formula & symmetry & system & method & remark & result \\
\hline
potassium hexafluoromolybdate(III) & Fm-3m & at 15 GPa & PBEsol & - & magnetic moment 0.30 μB per atom \\
Mn4V2O9 & P-3c1 & - & PBE+U & - & volume per atom 11.2 Å³/atom \\
ordered W$_{0.5}$Mo$_{0.5}$Si$_2$ & P2 & (001) plane strained biaxially by +3%, remaining dimensions unchanged & PBE & doubtful: it includes the strain energy of another functional's geometry & strain energy per atom 9.436 meV/atom \\
CsPbSnBr5 & Fmmm, #69 & - & PBE & - & a 12.13 Å; b lattice parameter 12.16 Å; cell parameter along the c axis 16.16 Å; volumetric mass density 4.780 g/cm3; ⟨d$_{NN}$⟩ 3.005 Å \\
Mg3B5C & Amm2 & - & rSCAN & - & density of states within about 0.2 eV of the Fermi energy 0.141 states/eV per atom \\
PbCdSe$_2$ & P3m1 & at the lattice parameters of PbCdS$_2$ & HSE06@PBE & - & calculated band gap E$_g$ 0.88 eV \\
Mg$_4$Al$_6$O$_{12}$S & I-43m & at the lattice parameters of Cd$_4$Al$_6$O$_{12}$S & PBE & doubtful & reciprocal of the direction-averaged inverse hole effective mass 7.888 m₀ \\
ordered Mg$_{0.25}$Zn$_{0.75}$O & Amm2 & uniaxial strain ε = +2% along [100] & rigid-ion Morse (force field) & - & volume per atom 12.2 Å³/atom \\
Ba$_2$SnTiO$_6$ & P4/mmm & - & PBE0 & - & calculated smallest valence-to-conduction band gap at the same k-point 4.271 eV \\
thallium gallium telluride & P4/mmm & - & MACE-MPA-0 (machine-learned potential) & - & E$_f$ -0.09 eV atom⁻¹ \\
Zn$_2$GeP$_2$I$_2$ & C2 & - & HSE06@PBE & - & calculated band gap E$_g$ 1.45 eV \\
Li4NiHg2Sn & R3m & - & PBEsol & - & elastic modulus C$_{33}$ 123.5 GPa; elastic modulus C$_{44}$ 22.85 GPa; Hill-averaged Poisson ratio 0.318; polycrystalline longitudinal sound velocity 3.597 km s⁻¹; transverse elastic wave velocity in the polycrystal 1.858 km s⁻¹; Debye temperature from elastic wave velocities 246.6 K \\
ordered Ge$_{0.2}$Si$_{0.8}$ & R-3m & [11-20]–[1-100] shear strain: +3.6% & PET-OMat-S (machine-learned potential) & - & strain energy per atom 5.250 meV/atom; shear stress 2.200 GPa \\
ordered Sn$_{0.0625}$Ge$_{0.3125}$Si$_{0.625}$ & P1 & uniaxial strain ε = -1.2% along [010] & PBEsol & - & strain energy per atom 1.400 meV/atom; uniaxial tensile stress (negative in compression) -1.702 GPa \\
HfSi3O8 & P-4m2 & at 12 GPa & PBE0@PBE & - & calculated smallest valence-to-conduction band gap at the same k-point 6.773 eV \\
GeSi$_2$ & P3m1 & under biaxial strain of -0.8% in the (11-20) plane & GFN1-xTB (tight binding) & - & calculated smallest valence-to-conduction band gap at the same k-point 1.058 eV \\
ordered Mg$_{0.5}$Zn$_{0.5}$O & P3m1 & under biaxial strain of -2% in the (0001) plane & rigid-ion Morse (force field) & - & strain energy per atom 5.049 meV/atom; mean biaxial stress (tension positive) -3.563 GPa \\
ordered Ta$_{0.2}$Nb$_{0.8}$P & P-6m2 & under biaxial strain of -1% in the (0001) plane & PBE & - & strain energy per atom 3.161 meV/atom; mean biaxial stress (tension positive) -3.076 GPa \\
BiSbSe3 & - & sheet & rev-vdW-DF2 & doubtful & electron affinity (EA) 5.13 eV \\
Ce2AsO2 & I4/mmm & - & SevenNet-0 (machine-learned potential) & - & elastic modulus C$_{44}$ 17.69 GPa; Hill-averaged Poisson ratio 0.333; polycrystalline longitudinal sound velocity 4.259 km s⁻¹; transverse elastic wave velocity in the polycrystal 2.134 km s⁻¹; Debye temperature from elastic wave velocities 267.8 K \\
In$_2$GaSbAs$_2$ & P3m1 & uniaxial strain ε = -0.8% along [0001] & SevenNet-0 (machine-learned potential) & - & strain energy per atom 0.313 meV/atom; uniaxial tensile stress (negative in compression) -0.420 GPa \\
Ag$_3$Hg & Pm-3m & at the lattice parameters of Ti$_3$Hg & PBEsol & - & ⟨d$_{NN}$⟩ 2.883 Å; Ag-site bond length averaged over the 12 nearest neighbours 2.883 Å \\
ordered W$_{0.75}$Mo$_{0.25}$ & R-3m & - & PBEsol & - & volumetric mass density 17.19 g/cm3; ⟨d$_{NN}$⟩ 2.727 Å; a 8.902 Å; cell parameter along the c axis 2.734 Å; Mo-site bond length averaged over the 8 nearest neighbours 2.728 Å \\
Hf$_3$Fe$_6$Sn$_2$C & P-3m1 & - & LAK & - & volume per atom 14.0 Å³/atom \\
SnSi$_2$Ge$_3$ & I-4m2 & (001) plane strained biaxially by +1.5%, remaining dimensions unchanged & PBE & without LO-TO splitting & maximum zone-center phonon frequency (no LO-TO splitting) 359 cm⁻¹ \\
TiPtS4 & P2/m & - & vdW-DF-cx & doubtful: it includes the strain energy of another functional's geometry & E$_f$ -1.09 eV atom⁻¹ \\
Zr$_2$Ag & Cmcm & - & PBE & - & calculated band gap E$_g$ 0.00 eV \\
ZrSiN$_2$O & P2$_1$ & - & PBE & - & bulk modulus B 86 GPa \\
Sc$_3$LuN & Pm-3m & - & PBEsol & - & volume per atom 18.9 Å³/atom \\
NiAs-type MgS & P63/mmc & - & PBEsol & - & ΔE (vs. P63mc phase) -47.55 meV/atom \\
FeNi$_2$ & Cmcm & - & EAM (force field) & - & bulk modulus B 253 GPa \\
ordered Ge$_{0.5}$Si$_{0.5}$O$_2$ & C2 & under biaxial strain of +0.75% in the (001) plane & LDA & doubtful & reciprocal of the direction-averaged inverse hole effective mass 4.553 m₀ \\